DFT results

formula	symmetry	method	result
orthorhombic LaBiSe$_{3}$	Cmcm, #63	r2SCAN+rVV10	bulk modulus 65 GPa
tetragonal Fe$_{3}$CoAl$_{4}$	I4/mmm, #139	r2SCAN, from the optical spectrum	intraband plasma frequency 3.17 eV
Ba2In2O5	Ima2	perturbation theory (r2SCAN)	ε$_{∞}$ used in AMSET 4.2
YZnPO	R-3m	HSE06	lattice contribution to the thermal conductivity at room temperature, maximum over all directions (Boltzmann transport, HSE06) 8.72 W/(m K)
orthorhombic LiGaTeS	I2$_{1}$2$_{1}$2$_{1}$, #24	HSE06	calculated min. direct gap 3.04 eV
tetragonal Ag$_{3}$SbO$_{4}$	P4$_{1}$22, #91	r2SCAN, harmonic	highest Γ-point phonon frequency without LO-TO splitting (r2SCAN) 632 cm-1; r2SCAN most negative phonon frequency (0 if no imaginary modes) -23 cm-1; lowest Γ-point optical phonon frequency (r2SCAN, negative if imaginary) -23 cm-1; upper limit of the r2SCAN phonon spectrum 635 cm-1; min. cell-doubling phonon freq. (r2SCAN, imaginary as negative) -18 cm-1
half-Heusler YNiBi	F-43m	r2SCAN+rVV10	bulk modulus 91 GPa
HfTiCu	P4/nmm	r2SCAN	volume per atom 16.8 Å^3/atom